Computed values

## hydroxylated α-cristobalite SiO₂(101) (single silanols, 4.9 OH/nm²), band of the bend of OH bonded to Si (one mode per cell) at the reacting site after the step La-O-H* + Hf(NMe2)4 → La-O-Hf(NMe2)3* + HNMe2 (earlier: LaCp3 binds at O-H and loses Cp as CpH, then H2O replaces the grafted group's Cp with OH, releasing CpH (twice)), cell area 1.6 nm²
r2SCAN+rVV10 results
remark: other bonds also changed, which the equation doesn't show; the product may have lower forms
share of the named motion in the band: 67 %